Simulation summary

When WZr$_4$C$_5$ [R$\bar{3}$m] (in the unit cell of WTi$_4$C$_5$) is calculated with GGA-PBE, the DOS within ~0.2 eV of E$_F$ is 0.253 states/eV per atom. We ran GGA-PBE on CoFeNi$_2$ [P4mm] (+2% uniaxial deformation along [001], cell otherwise fixed) and found that its DOS within ~0.2 eV of E$_F$ is 0.999 states/eV per atom, its avg. Fermi velocity v$_F$ is 2.883 10⁵ m/s, its spin polarisation in the vicinity of the Fermi level is -65.85 %, its largest atomic spin magnetic moment is 2.642 μ_B, its strain energy is 3.353 meV per atom and its uniaxial normal stress (compression negative) is 5.152 GPa.